{"formula": "YNi2B2C (yttrium nickel borocarbide)", "sg": "I4/mmm", "case": "(110) surface plane, spin-unpolarized", "xc": "r²SCAN", "specific surface energy [J m⁻²]": 1.89}
{"formula": "Pb3ZnSnGe4O14", "sg": "P1", "xc": "r²SCAN", "net spin moment [μB per atom]": 0.00}